Crystal, System, Theory, Remark, Result
pre-reaction complex of the gas-phase oxidative addition Mo(CO)5 + H2S → MoH(SH)(CO)5, multiplicity: singlet, ωB97X-D3(BJ), -, entropy at 298 K and 1 bar relative to the separated reactants -137.8 J/(mol K); total Hirshfeld charge on the first reactant's atoms -0.20 e
the product complex of the gas-phase reaction Mo(N(CH3)2)4 + cyclo[NHSiH2NHSiH2] → Mo(cyclo[NSiH2NHSiH2])(N(CH3)2)3 + HN(CH3)2, singlet; second reactant: a molecular model of a silazane ring of two Si; surface modeled: silicon nitride, ωB97X-D3(BJ), a structure keeps a stray imaginary mode, entropy at 298 K and 1 bar relative to the separated reactants -178.0 J/(mol K)